crystal	symmetry	case	functional	surface energy [J/m²]
wurtzite AlAs	P63mc	(10-10) surface, 14.0 Å film	SevenNet-l3i5 (machine-learned potential)	0.60
NbMo	I41/amd	(110) surface, 9.0 Å film	LDA	2.90